Formula  Symmetry  System  Functional  Remark  Electron work function [eV]
PtFeO2  -  (11-20) film, about 8 Å thick (on the ordered crystal's own axes)  r2SCAN  doubtful  4.64
Ni₂VZn  P4/mmm  (110) facet, film thickness 7.2 Å  HISS  -  4.42
WRh4Pt4  I4/mmm  (100) surface, 8.2 Å film  rMS-RPBEl  -  4.99
Co₄Ga₃Mg  R3̄m  (112̄0) facet, film thickness 8.1 Å  r2SCAN  -  4.61
BeCu  Pm3̄m  (110) facet, film thickness 15.1 Å  r2SCAN+D4  -  5.14
Hf3C2  R-3m  (11-20) surface, 6.5 Å film  PBEsol  -  3.33
O₂Rb  C2/c  (010) facet, film thickness 4.5 Å  PBEsol  -  3.43
Au₂SbTe  R3̄m  (112̄0) facet, film thickness 6.1 Å  LDA  -  4.45
Ru3PtNi2  Pmma  (100) surface, 7.4 Å film  r2SCAN  -  5.10
AlGa₂LaPt  Imm2  (100) facet, film thickness 4.3 Å  PBEsol  -  4.05
AgGaZn  I4mm  (100) facet, film thickness 12.1 Å  r2SCAN  -  4.11
CoPRh  P4/nmm  (101) facet, film thickness 9.0 Å  PBEsol  -  4.70